First-principles data

[r2SCAN on HSE06 geometries] hafnium(IV) oxide (space group Pca2_1, no. 29), vacancy-Ti pair (VO–TiHf), charge +1, spin 1/2, on the O site with 4 Hf at a mean 2.18 Å, about C1 symmetry, nucleus: Hf with 7 O at 2.09 to 2.24 Å, 3.69 Å from the atom with the most spin (remark: hardly checked against measurements for such a metal; the electron may be partly the host's own; the isotropic part lacks core polarization): Hf-177 isotropic HFCC = 10.2 MHz, ¹⁷⁷Hf dipolar HFC A_dip (A∥ = A_iso + 2A_dip) = 0.43 MHz
[HSE06] ordered Hf0.5Zr0.5O2 (space group Pc, no. 7), N-Mg pair (NO–MgHf), polar orthorhombic phase, Hf and Zr in alternate (001) planes, charge +2, spin 1/2, on the O site with 2 Hf and 1 Zr at a mean 2.11 Å, about C1 symmetry, nucleus: Hf with 6 O at 2.06 to 2.24 Å and 1 N at 2.31 Å, 2.31 Å from the atom with the most spin (remark: the isotropic part lacks core polarization): Hf-177 isotropic HFCC = -8.33 MHz, ¹⁷⁷Hf dipolar HFC A_dip (A∥ = A_iso + 2A_dip) = 0.93 MHz